DFT results

Calculations on AbA/BaB/AcA/CaC-stacked 4-layer WS<sub>2</sub> (stacking listed bottom to top, anions in uppercase) with optB86b-vdW (remark: not checked against measurements) yield a lattice constant (fixed at the lone layer's) of 3.168 Å, an interlayer binding energy (per interface) of 25.26 meV/Å², an electrostatic potential step (vacuum above minus below) of -58.0 mV and an out-of-plane 2D polarization (positive upward) of -0.514 pC/m.

With rev-vdW-DF2, we obtain for a 5-layer stack of BN in Ab Ca Bc Ab Ba stacking (stacking listed bottom to top, anions in uppercase) (remark: not checked against measurements) a lattice constant (fixed at the lone layer's) of 2.509 Å, an interlayer binding energy (per interface) of 21.28 meV/Å², an electrostatic potential step (vacuum above minus below) of -421.2 mV and an out-of-plane 2D polarization (positive upward) of -3.729 pC/m.

With rev-vdW-DF2, we obtain for a 5-layer stack of MoS2 in AbA BaB AcA CaC AcA stacking (stacking listed bottom to top, anions in uppercase) (remark: not checked against measurements) a lattice constant (fixed at the lone layer's) of 3.163 Å, an interlayer binding energy (per interface) of 22.74 meV/Å², an electrostatic potential step (vacuum above minus below) of -63.4 mV and an out-of-plane 2D polarization (positive upward) of -0.561 pC/m.